amorphous phase of InGaZnO4 (270 K/ps quench), In atom (neighbours O at 2.05, 2.10, 2.10, 2.18 and 2.35 Å; H at 2.30 Å; nearest metal Zn at 3.15 Å; 2.3 Å from the defect) at interstitial H (charge 0; as H on metal; nearest metals Zn at 1.8 Å, Zn at 2.0 Å, In at 2.3 Å, Ga at 2.7 Å and Ga at 3.1 Å) by LAK on r2SCAN geometries (remark: a learned potential made the glass; the isotropic part lacks core polarization; this form is never the stable one in HSE06) => isotropic ¹¹⁵In hyperfine coupling -103 MHz, principal ¹¹⁵In hyperfine value (smallest in size) -100 MHz, principal ¹¹⁵In hyperfine value (middle in size) -101 MHz, principal ¹¹⁵In hyperfine value (largest in size) -108 MHz